Computed values

compound & system & functional & remark & quadrupole coupling C_Q of ¹⁷O [MHz] \\
\hline
non-crystalline InGaZnO4 & O atom (bonded to 3 Ga; 3.51 Å from the defect) at interstitial H (charge +1; as a hydroxyl; nearest metals Zn at 2.3 Å, Ga at 2.5 Å, Zn at 2.6 Å, Ga at 2.7 Å and Zn at 3.4 Å) & HSE06 on r²SCAN geometries & such values missed their lab check; a learned potential made the glass & 4.14 \\